In2Ga4AsP3Bi2 [C2] by HSE => DOS near E_F (about ±0.4 eV) 0.046 states/eV per atom